Calculated properties

At the DFT (r2SCAN) level, Pd2CaSb2 (space group P4/nmm, No. 129) shows a volume of 22.6 Å³ per atom.